First-principles data

| Compound | System | Method | Remark | Calculated E_gap (counting any defect levels) [eV] |
|---|---|---|---|---|
| w-AlN:Y with Y at 33.3% of cation sites | (0001) film at +1% biaxial strain, one quasi-random Al32Y16N48 cell | r2SCAN | the same calculation in HSE06 missed its lab check | 3.1 |
| O-deficient, Al-doped monoclinic Hf₀.₅Zr₀.₅O₂ (P21/c), 18.8% of cation sites holding Al and 4.69% of O sites empty for charge neutrality | stress-free, one quasi-random Hf13Zr13Al6O61 cell | HSE06 on r²SCAN+rVV10 geometries | not checked against measurements | 5.5 |